Computed values

formula  system  functional  remark  result
gaseous CoF(NH2)  name: amidofluorocobalt  binary-encounter-Bethe (BEB) theory on Hartree-Fock orbitals with an ωB97M-V threshold  not checked against measurements; Hartree-Fock's electronic state may differ from DFT's  peak value of the total electron ionisation cross-section Q_ion 6.36 Å²; incident electron energy at maximum ionization cross section 104 eV
gaseous CH2FO  name: fluoromethoxy radical  binary-encounter-Bethe (BEB) theory on Hartree-Fock orbitals with an ωB97M-V threshold  -  peak value of the total electron ionisation cross-section Q_ion 4.45 Å²
gaseous AsH2Br  name: bromoarsine  binary-encounter-Bethe (BEB) theory on Hartree-Fock orbitals with an ωB97M-V threshold  not checked against measurements  peak value of the total electron ionisation cross-section Q_ion 8.80 Å²; incident electron energy at maximum ionization cross section 59 eV
gaseous MoCl2(OH)  name: dichloro(hydroxo)molybdenum  binary-encounter-Bethe (BEB) theory on Hartree-Fock orbitals with an ωB97M-V threshold  not checked against measurements; Hartree-Fock's electronic state may differ from DFT's  peak value of the total electron ionisation cross-section Q_ion 12.0 Å²; incident electron energy at maximum ionization cross section 77 eV